Simulation summary

Formula; Case; Functional; Shortest bond length Hf-O [Å]; Longest bond length Hf-O [Å]; Bond length Hf-N (to the adsorbate) [Å]
HfO2(-111) (monoclinic, hydroxylated, 2.3 terminal OH nm⁻² + 2.3 bridging OH nm⁻²); "surface Hf atom (bonded to 6 O, and to N of the adsorbate; 1.9 Å below the adsorbate-free surface's top heavy atom) beside intact adsorbed aniline, surface concentration Γ = 0.76 nm⁻²"; r²SCAN+rVV10; 2.03; 2.28; 2.41